Simulation summary

Within binary-encounter-Bethe (BEB) theory on Hartree-Fock orbitals with an ωB97M-V threshold, gaseous C3F3 (name: trifluoropropargyl radical) (remark: not checked against measurements) is found to have an electron energy at the peak of the ionization cross section of 105 eV. Within binary-encounter-Bethe (BEB) theory on Hartree-Fock orbitals with an ωB97M-V threshold, gaseous IMe (name: 1,3-dimethylimidazol-2-ylidene) (remark: not checked against measurements) is found to have an electron energy at the peak of the ionization cross section of 77 eV.